Calculated properties

HSE predicts that Ge replacing As (Ge_As) in La2Ir4AsP3 [No. 115] (1 in every 4 substituted) has a substitution energy E_sub of 0.24 eV.
GGA-PBEsol gives Cl replacing Se (Cl_Se) in Pd5HgSe [No. 123] (1 in every 4 substituted) a substitution energy E_sub of 1.84 eV.
r²SCAN predicts that Te replacing As (Te_As) in In4PAsSb2 [No. 156] (1 in every 4 substituted) has a substitution energy E_sub of 0.34 eV.
GGA-PBEsol predicts that Cu substituting for Hg in Cd2HgZnS4 [Pm] (1 in 4) has a substitution energy E_sub of 0.46 eV.
HSE predicts that P replacing Se (P_Se) in Cs2Pt3Se4 [No. 69] (1 in every 16 substituted) has a substitution energy E_sub of 1.13 eV.
PET-OMat-S (machine-learned potential) predicts that S substituting for Cl in trigonal Na3InCl6 [P-31c] (1 in 24) has a substitution energy E_sub of 2.96 eV.
PET-OMat-S (machine-learned potential) predicts that Rh substituting for Co in MnCoSn4 [C2/m] (1 in 4) (remark: doubtful) has a substitution energy E_sub of -1.10 eV.
GGA-PBEsol predicts that Na substituting for Ca in Ca3TlN [Pm-3m] (1 in 24) has a substitution energy E_sub of 1.40 eV.
HSE gives W substituting for Nb (site 1 of 3) in TiNb7 [I4/mmm] (1 in 28) a substitution energy E_sub of -0.09 eV.
LDA gives Se replacing S (Se_S) in Ag2HgGeSTe3 [No. 8] (1 in every 4 substituted) (remark: doubtful: it includes the strain energy of another functional's geometry) a substitution energy E_sub of 0.25 eV.
r2SCAN+SOC predicts that Pb replacing Pt (Pb_Pt) in Ca2PtNiN [No. 123] (1 in every 6 substituted) has a substitution energy E_sub of 0.79 eV.
r2SCAN+D3(BJ) predicts that Nb replacing vanadium (Nb_V) in NaCaVO4 [No. 63] (1 in every 4 substituted) has a substitution energy E_sub of -0.17 eV.
PET-OMat-S (machine-learned potential) predicts that Si replacing Ga (Si_Ga) in In3GaP2Sb2 [No. 1] (1 in every 4 substituted) has a substitution energy E_sub of 0.92 eV.
PET-MAD-S 1.6 (machine-learned potential) predicts that In replacing W (In_W) in WO2 [No. 225] (1 in every 8 substituted) has a substitution energy E_sub of -1.34 eV.
GGA-PBEsol gives Te replacing Se (Te_Se) in Ni3Bi2Se2 [No. 199] (1 in every 8 substituted) a substitution energy E_sub of 0.53 eV.
MS2 predicts that Pb replacing Ga (Pb_Ga) in GaAl5 [No. 164] (1 in every 4 substituted) (remark: doubtful: it includes the strain energy of another functional's geometry) has a substitution energy E_sub of 1.30 eV.
r2SCAN+SOC gives Sb replacing P (Sb_P) (site 3 of 3) in Ga8P7As [No. 42] (1 in every 14 substituted) a substitution energy E_sub of 1.09 eV.
r2SCAN+SOC predicts that Na substituting for Ca in CaScSe2 [P4/mmm] (1 in 8) has a substitution energy E_sub of 0.86 eV.
r2SCAN+SOC predicts that Ge replacing Al (Ge_Al) in Ir3RhAl4 [No. 139] (1 in every 16 substituted) (remark: doubtful: it includes the strain energy of another functional's geometry) has a substitution energy E_sub of 2.59 eV.
r²SCAN gives Pt replacing Ti (Pt_Ti) in AlB2-type TiB2 (1 in every 8 substituted) a substitution energy E_sub of 5.59 eV.
r²SCAN predicts that In replacing Ni (In_Ni) in BaNiO2 [No. 63] (1 in every 8 substituted) has a substitution energy E_sub of 1.40 eV.
N12 predicts that P replacing Se (P_Se) (site 6 of 6) in WMo3Se6Te2 [No. 8] (1 in every 12 substituted) (remark: doubtful: it includes the strain energy of another functional's geometry) has a substitution energy E_sub of 1.13 eV.
r2SCAN+SOC gives Sr replacing Ca (Sr_Ca) in Ca2PdZn4Si3 [No. 115] (1 in every 8 substituted) (remark: doubtful: it includes the strain energy of another functional's geometry) a substitution energy E_sub of 0.08 eV.
GGA-PBEsol gives Hg replacing Cd (Hg_Cd) (next to 4 Te) in PbCd2STe2 [No. 156] (1 in every 8 substituted) a substitution energy E_sub of 0.50 eV.
r2SCAN+SOC predicts that Y substituting for V in CV2 [P-3m1] (1 in 18) has a substitution energy E_sub of 3.02 eV.
HSE06+D3(BJ) predicts that Cl replacing Te (Cl_Te) (site 3 of 3) in monoclinic GaTe [No. 12] (1 in every 18 substituted) (remark: doubtful: it includes the strain energy of another functional's geometry) has a substitution energy E_sub of 0.85 eV.
r2SCAN+D3(BJ)-ATM predicts that Au substituting for Mg in MgSeO4 [Pnma] (1 in 8) has a substitution energy E_sub of 7.83 eV.
SevenNet-l3i5 (machine-learned potential) gives Sb replacing Zn (Sb_Zn) in Hg2Zn2SeTe3 [No. 115] (1 in every 8 substituted) a substitution energy E_sub of 1.35 eV.
PET-MAD-S 1.6 (machine-learned potential) predicts that Ta substituting for Ti in Mg2TiIr5B2 [P4/mbm] (1 in 4) has a substitution energy E_sub of 0.64 eV.
HSE gives C replacing B (C_B) (site 3 of 3) in GdB4 [No. 127] (1 in every 32 substituted) (remark: doubtful: it includes the strain energy of another functional's geometry) a substitution energy E_sub of 1.52 eV.
GGA-PBEsol predicts that Si replacing Sb (Si_Sb) in half-Heusler ZrRuSb (1 in every 8 substituted) has a substitution energy E_sub of 0.80 eV.
GGA-PBEsol predicts that Nb replacing Hf (Nb_Hf) in Mg2HfIn [No. 123] (1 in every 8 substituted) has a substitution energy E_sub of 0.55 eV.